DFT results

compound	symmetry	case	functional	remark	result
NbPt2	Immm, no. 71	-	WC	-	density of states within about 0.2 eV of the Fermi level 0.548 states/eV per atom; mean Fermi velocity 6.129 10⁵ m/s
LaZnAs	P3m1, no. 156	-	vdW-DF-C09	-	density of states within about 0.2 eV of the Fermi level 0.117 states/eV per atom
ZnNi2Ga	Fm-3m, no. 225	-	r²SCAN	-	density of states within about 0.2 eV of the Fermi level 0.530 states/eV per atom; mean Fermi velocity 6.013 10⁵ m/s
NiPtAs2	P-3m1	-	GGA-PBEsol	-	density of states within about 0.2 eV of the Fermi level 0.543 states/eV per atom; mean Fermi velocity 5.944 10⁵ m/s; shear modulus (Hill average) 38.17 GPa; Young's modulus (Hill average) 105.8 GPa; elastic constant C11 197.8 GPa; elastic constant C12 130.1 GPa
Sc2NiAg	P4/mmm, no. 123	-	WC	-	density of states within about 0.2 eV of the Fermi level 0.789 states/eV per atom; mean Fermi velocity 4.303 10⁵ m/s
La4Se3S	Pm-3m, no. 221	-	revTPSS	doubtful: the k-mesh, or the interpolation on it, may be too coarse	density of states within about 0.2 eV of the Fermi level 0.513 states/eV per atom
VZn	P21/m, no. 11	keeping the VCu lattice	DFT-LDA	-	density of states within about 0.2 eV of the Fermi level 0.825 states/eV per atom
PtAu	P-3m1, no. 164	-	BEEF-vdW	-	density of states within about 0.2 eV of the Fermi level 0.991 states/eV per atom; mean Fermi velocity 4.166 10⁵ m/s; Drude plasma energy (mean over directions) 6.176 eV; Drude plasma energy (in the basal plane) 6.460 eV; Drude plasma energy (along c) 5.565 eV; resistivity times mean free path, ρλ (mean over directions) 8.266 10⁻¹⁶ Ω m²
SrLa	P-6m2	-	MN15-L	-	density of states within about 0.2 eV of the Fermi level 1.862 states/eV per atom; mean Fermi velocity 2.147 10⁵ m/s
La2AsSe	P4/mmm	-	GGA-PBEsol	-	density of states within about 0.2 eV of the Fermi level 0.398 states/eV per atom; mean Fermi velocity 6.444 10⁵ m/s; shear modulus (Hill average) 41.48 GPa; Young's modulus (Hill average) 105.2 GPa; elastic constant C11 127.1 GPa; elastic constant C12 77.67 GPa
α-YC2	-	-	HSE	-	density of states within about 0.2 eV of the Fermi level 0.223 states/eV per atom; mean Fermi velocity 10.57 10⁵ m/s
Sc3PtGa2Al3	P-62m, no. 189	-	HSE12s+SOC	-	density of states within about 0.2 eV of the Fermi level 0.190 states/eV per atom
La2BiO2	I4/mmm	-0.8% biaxial strain in the (001) plane	WC	-	density of states within about 0.2 eV of the Fermi level 0.158 states/eV per atom
AgY2	P4/mmm, no. 123	keeping the MgY2 lattice	r²SCAN	-	density of states within about 0.2 eV of the Fermi level 1.209 states/eV per atom; Drude plasma energy (mean over directions) 3.318 eV; Drude plasma energy (in the basal plane) 3.764 eV; Drude plasma energy (along c) 2.169 eV; resistivity times mean free path, ρλ (mean over directions) 15.24 10⁻¹⁶ Ω m²; resistivity times mean free path, ρλ (in the basal plane) 12.04 10⁻¹⁶ Ω m²
TaRh2	Cmmm	+1.6% biaxial strain in the (001) plane, other dimensions held	HSEsol+SOC	-	density of states within about 0.2 eV of the Fermi level 0.306 states/eV per atom; energy relative to the unstrained cell 14.65 meV/atom; mean in-plane stress, positive in tension 9.757 GPa
V4SnB2Se	P-6m2, no. 187	-	r²SCAN	-	density of states within about 0.2 eV of the Fermi level 0.554 states/eV per atom
YW2B6	P6/mmm, no. 191	-	HSE	-	density of states within about 0.2 eV of the Fermi level 0.366 states/eV per atom
Mg3PtSi3Ge2	P-62m, no. 189	-	GGA-PBEsol	-	density of states within about 0.2 eV of the Fermi level 0.319 states/eV per atom; elastic constant C11 91.96 GPa; elastic constant C12 101.6 GPa; elastic constant C13 46.80 GPa; elastic constant C33 179.6 GPa; elastic constant C44 21.34 GPa
Ca2ZnSnN	P4/mmm, no. 123	-	AM05	-	density of states within about 0.2 eV of the Fermi level 0.342 states/eV per atom
Y2PtAu	Fm-3m, no. 225	-	r²SCAN	-	density of states within about 0.2 eV of the Fermi level 0.608 states/eV per atom; mean Fermi velocity 6.461 10⁵ m/s; shear modulus (Hill average) 34.57 GPa; Young's modulus (Hill average) 93.68 GPa; elastic constant C11 155.6 GPa; elastic constant C12 83.86 GPa
NiAu	P4/nmm, no. 129	-	DFT-LDA	-	density of states within about 0.2 eV of the Fermi level 1.156 states/eV per atom; mean Fermi velocity 2.200 10⁵ m/s; spin polarisation near the Fermi level -56.32 %; largest spin moment on one atom 0.430 μB
MoPd4	I4/m, no. 87	(001) biaxial strain, ε = +1%	DFT-LDA	-	density of states within about 0.2 eV of the Fermi level 0.786 states/eV per atom; energy relative to the unstrained cell 2.423 meV/atom; mean in-plane stress, positive in tension 2.696 GPa
Ti4RhIn	P4/mmm, no. 123	-	r2SCAN+D3(BJ)	-	density of states within about 0.2 eV of the Fermi level 0.572 states/eV per atom
Nb2WMo	C2/m	-	GGA-PBEsol	-	density of states within about 0.2 eV of the Fermi level 0.622 states/eV per atom; mean Fermi velocity 7.227 10⁵ m/s; shear modulus (Hill average) 87.56 GPa; Young's modulus (Hill average) 234.4 GPa; Drude plasma energy (mean over directions) 8.141 eV; resistivity times mean free path, ρλ (mean over directions) 6.556 10⁻¹⁶ Ω m²